{"compound": "V4Mo3 intermetallic", "space_group": "#139", "method": "GGA-PBEsol", "density of states within about 0.2 eV of the Fermi level [states/eV per atom]": 0.927}
{"compound": "aluminum selenide Al3Se4", "space_group": "#166", "method": "r²SCAN-L", "density of states within about 0.2 eV of the Fermi level [states/eV per atom]": 0.178}
{"compound": "Ca2Ni4AgBi3 intermetallic", "space_group": "#115", "method": "vdW-DF3-opt1", "density of states within about 0.2 eV of the Fermi level [states/eV per atom]": 0.554}
{"compound": "Ti4AgAl5 intermetallic", "space_group": "#123", "system": "under uniaxial strain of +1.6% in the [001] direction", "method": "r²SCAN", "density of states within about 0.2 eV of the Fermi level [states/eV per atom]": 0.653, "energy relative to the unstrained cell [meV/atom]": 1.398, "uniaxial stress, positive in tension [GPa]": 1.778}
{"compound": "CaAg6Sn2", "space_group": "P4/mmm", "method": "WC", "density of states within about 0.2 eV of the Fermi level [states/eV per atom]": 0.301}
{"compound": "strontium iridium oxide SrIr2O6", "space_group": "#162", "method": "HSE06", "density of states within about 0.2 eV of the Fermi level [states/eV per atom]": 0.111, "spin polarisation near the Fermi level [%]": -100, "largest spin moment on one atom [μB]": 1.102}
{"compound": "RuNiAl2 intermetallic", "space_group": "#123", "system": "under biaxial strain of +3% in the (100) plane, other dimensions fixed", "method": "GGA-PBEsol", "density of states within about 0.2 eV of the Fermi level [states/eV per atom]": 0.284, "mean Fermi velocity [10⁵ m/s]": 5.409, "energy relative to the unstrained cell [meV/atom]": 30.32, "mean in-plane stress, positive in tension [GPa]": 12.24}
{"compound": "molybdenum copper telluride MoCu3Te4", "space_group": "#215", "method": "r²SCAN", "remark": "doubtful: a missing or small moment may come from starting with too little spin, or none", "density of states within about 0.2 eV of the Fermi level [states/eV per atom]": 0.783}